Computed values

* Mg$_2$SSe (R3m, No. 160): DFT (PBEsol) theoretical energy band gap 2.61 eV
* AlB$_2$N$_3$ (R32, No. 155), pressurized to 2 GPa: rVV10 lattice parameter along the a axis 4.701 Å, unit cell dimension c 18.62 Å, volumetric mass density 2.533 g cm⁻³, average nearest-neighbour interatomic distance 1.533 Å, smallest first-neighbour distance of nitrogen 1.394 Å, maximum first-shell N–neighbour separation r$_{max}$ 1.569 Å
* La4Sb3 (I-43d): DFT (PBEsol) (remark: doubtful) average DOS within approximately ±0.4 eV of the Fermi level 0.944 states/eV per atom
* HfZrN2F2 (P-4m2), +3% uniaxial strain along [110]: DFT (PBEsol) lattice parameter along the a axis 3.671 Å, unit cell dimension c 5.102 Å, volumetric mass density 8.115 g cm⁻³, average nearest-neighbour interatomic distance 2.227 Å, smallest first-neighbour distance of nitrogen 2.234 Å, maximum first-shell N–neighbour separation r$_{max}$ 2.236 Å
* Mg2ZnS2Se (Cm): PET-MAD-S 1.6 (machine-learned potential) arithmetic mean of the Voigt and Reuss shear moduli 23.50 GPa, polycrystalline Young's modulus (Hill) 62.29 GPa, Voigt-Reuss-Hill Poisson ratio ν$_{VRH}$ 0.325, polycrystalline longitudinal sound velocity 5.382 km/s, polycrystalline shear wave velocity 2.738 km/s, Debye temperature from elastic constants 322.6 K
* ZrHfO$_4$ (P2$_1$/m, No. 11): DFT (PBEsol) volumetric mass density 8.023 g cm⁻³, average nearest-neighbour interatomic distance 2.063 Å, lattice parameter along the a axis 5.786 Å, b 3.446 Å, unit cell dimension c 7.360 Å, β (conventional cell) 109.7 °
* Fe2PtPd (Cmcm): DFT (PBE) average DOS within approximately ±0.4 eV of the Fermi level 0.767 states/eV per atom, spin polarisation in the vicinity of the Fermi level -52.30 %, largest local spin magnetic moment μ$_{spin}$ 2.964 Bohr magnetons, E − E(Pmmm ordering) 0.760 meV per atom
* AlN (P63/mmc): PBEsol+D3 CBM effective mass 0.44 m_e
* HAlO2 (Pmn21): PBE+D3(BJ) ΔE relative to Pnma 21.02 meV per atom
* Ga$_2$Al$_2$AsSb$_3$ (R3m, No. 160), -0.75% uniaxial strain parallel to [0001]: r2SCAN meta-GGA (remark: without LO-TO splitting) highest-frequency Γ mode without LO–TO splitting 339 cm⁻¹
* CaH2O2 (P-3m1), +3% biaxial strain in the (0001) plane: DFT-LDA theoretical minimum vertical band gap 3.811 eV
* RuCo6Ni (Pm): DFT (PBEsol) average DOS within approximately ±0.2 eV of the Fermi level 1.360 states/eV per atom, spin polarisation in the vicinity of the Fermi level -36.76 %, largest local spin magnetic moment μ$_{spin}$ 1.659 Bohr magnetons
* MgCdGe$_2$O$_4$ (Pm, No. 6): DFT-LDA (remark: doubtful: it includes the strain energy of another functional's geometry) E$_{form}$ -1.55 eV atom⁻¹
* YInN$_2$ (Pmmn, No. 59): DFT-LDA theoretical energy band gap 1.45 eV
* NiAs-type cobalt monoantimonide (P6$_3$/mmc, No. 194): PET-OMat-S (machine-learned potential) E$_{form}$ -0.14 eV atom⁻¹ [measured: formation enthalpy -41.8 kJ/mol (γ)]
* TaNbW$_2$C$_2$N$_2$ (Pmm2, No. 25): MACE-MPA-0 (machine-learned potential) average volume per atom 10.5 A^3/atom
* InBNAs (P$\bar{6}$m2, No. 187): PBE+D3(BJ) arithmetic mean of the Voigt and Reuss shear moduli 25.03 GPa, polycrystalline Young's modulus (Hill) 66.19 GPa, c$_{11}$ 300.7 GPa, c$_{12}$ 148.3 GPa, c$_{13}$ 4.77 GPa
* InSbSe2Te (R3m): PBE+D3(BJ) arithmetic mean of the Voigt and Reuss shear moduli 14.05 GPa, polycrystalline Young's modulus (Hill) 37.51 GPa, c$_{11}$ 78.71 GPa, c$_{12}$ 35.01 GPa, c$_{13}$ 24.99 GPa
* HfTiVN$_3$ (P3m1, No. 156), biaxially strained by +1.6% in the (10$\bar{1}$0) plane: r2SCAN meta-GGA average volume per atom 10.2 A^3/atom
* WVO$_4$ (P2$_1$/c, No. 14): DFT (PBEsol) total magnetic moment per atom 0.36 μB/atom
* SnSi$_3$C$_4$ (P3m1, No. 156), biaxially strained by +0.75% in the (0001) plane: GW (G₀W₀@PBEsol) theoretical energy band gap 1.83 eV
* Ti2TaCu3 (P3m1), at 15 GPa: MS2 average volume per atom 13.3 A^3/atom
* Ba$_3$TaTi$_2$O$_9$ (P4/mmm, No. 123), biaxially strained by -2% in the (001) plane: MACE-MPA-0 (machine-learned potential) average volume per atom 13.4 A^3/atom
* ScInO$_3$ (P6$_3$/mmc, No. 194), biaxially strained by +3% in the (10$\bar{1}$0) plane: DFT (PBEsol) theoretical energy band gap 2.20 eV